Computed values

r²SCAN run on In-Ga-Zn oxide (amorphous, 4:1:1 metal atomic ratio), In atom (bonded to 4 O; to 5 O without the defect; 2.16 Å from the defect) at an O vacancy (charge +2; the missing O was bonded to 4 In; nearest metals In at 2.2 Å, In at 2.2 Å, In at 2.7 Å, In at 3.4 Å and In at 3.7 Å) (remark: not checked against measurements; a learned potential made the glass; includes a lasting rearrangement of the glass; without the cell's charged background, about 0.2 eV higher per unit of positive charge; with the core hole its sign may differ) finished: initial-state In 1s binding-energy shift (relative to its element's mean in the defect-free film) = 0.29 eV, initial-state In 1s binding-energy shift (relative to the same atom without the defect) = 0.23 eV
r²SCAN run on amorphous In-Zn-O with In:Zn = 1:1, In atom (neighbours O at 2.15, 2.17, 2.19 and 2.24 Å; H at 1.80 Å; nearest metal Zn at 2.96 Å; 1.8 Å from the defect) at interstitial H (charge -1; as H on metal; nearest metals In at 1.8 Å, Zn at 2.3 Å, Zn at 2.7 Å, Zn at 2.9 Å and Zn at 3.0 Å) (remark: not checked against measurements; a learned potential made the glass; usually not the lowest form at this charge; includes a lasting rearrangement of the glass; without the cell's charged background, about 0.2 eV higher per unit of positive charge; with the core hole its sign may differ) finished: initial-state In 1s binding-energy shift (relative to its element's mean in the defect-free film) = -0.12 eV, initial-state In 1s binding-energy shift (relative to the same atom without the defect) = 0.02 eV
r²SCAN run on InGaZnO4 (amorphous, low density, 5.53 g/cm³), In atom (with a share of the trapped electrons; neighbours O at 2.15, 2.15, 2.27 and 2.45 Å; nearest metal In at 2.97 Å; 3.25 Å from the defect) at interstitial H (charge -1; as a hydroxyl; nearest metals Ga at 2.4 Å, In at 2.6 Å, In at 2.7 Å, Ga at 2.7 Å and Ga at 2.9 Å) (remark: not checked against measurements; a learned potential made the glass; metals trap two of the electrons, and in HSE06 such forms are almost never as stable as charge +1; without the cell's charged background, about 0.2 eV higher per unit of positive charge; with the core hole its sign may differ) finished: initial-state In 1s binding-energy shift (relative to its element's mean in the defect-free film) = 0.06 eV, initial-state In 1s binding-energy shift (relative to the same atom without the defect) = 0.18 eV
r²SCAN run on In-Ga-Zn oxide (amorphous, 2:1:1 metal atomic ratio), In atom (bonded to 5 O; 3.85 Å from the defect) at interstitial H (charge +1; as a hydroxyl; nearest metals In at 2.4 Å, In at 2.5 Å, Ga at 2.6 Å, In at 2.8 Å and In at 3.0 Å) (remark: not checked against measurements; a learned potential made the glass; without the cell's charged background, about 0.2 eV higher per unit of positive charge; with the core hole its sign may differ) finished: initial-state In 1s binding-energy shift (relative to its element's mean in the defect-free film) = 0.25 eV, initial-state In 1s binding-energy shift (relative to the same atom without the defect) = 0.09 eV